1. antifluorite Li2Te, uniaxial strain ε = +1.2% along [111]: PBE electron band mass 0.36 mₑ
2. trigonal lutetium indium nitride Lu2InN3 (P-3m1): LDA electron band mass 0.38 mₑ
3. InGaAlP3 (P3m1): r²SCAN electron band mass 0.15 mₑ
4. rhombohedral scandium indium nitride ScInN2 (R-3m): PBE electron band mass 0.72 mₑ
5. zinc-blende BP (F-43m): PBEsol electron band mass 0.32 mₑ; vs lab value: electron mass = 0.67 m_e (zincblende, 300 K)
6. tetragonal GaAl2AsSb2 (I-4m2): PBEsol electron band mass 0.05 mₑ
7. 3C-SiC (F-43m), -1.6% uniaxial strain along [110]: GFN1-xTB (tight binding) electron band mass 0.43 mₑ; vs lab value: unstrained SiC (zincblende, F-43m): electron mass = 0.31 m_e
8. half-Heusler TiNiGe (F-43m), at 6 GPa: AM05 electron band mass 0.90 mₑ
9. trigonal magnesium zinc telluride MgZn2Te3 (P3m1), in the MgCd2Te3 lattice: r²SCAN electron band mass 0.11 mₑ
10. trigonal LiNbO3, under 8 GPa: PBEsol electron band mass 1.05 mₑ
11. tetragonal Cu2ICl (P-4m2): PBEsol electron band mass 0.18 mₑ
12. B1 SrS, +1.2% biaxial strain parallel to (001): PBEsol (remark: doubtful) electron band mass 0.41 mₑ
13. cubic KTaO3, -2.4% biaxial strain parallel to (001): r²SCAN electron band mass 0.40 mₑ; vs lab value: unstrained KTaO3 (perovskite, Pm-3m): electron mass = 0.8 m_e (density-of-states, Seebeck coefficient)
14. rock salt SrTe, (110)-plane biaxial strain: +2.4%, cell clamped out of plane: LDA (remark: doubtful) electron band mass 0.30 mₑ
15. α-LiAlO2: PBEsol electron band mass 0.52 mₑ
16. tetragonal Al2AsSb (P-4m2): PBEsol electron band mass 0.13 mₑ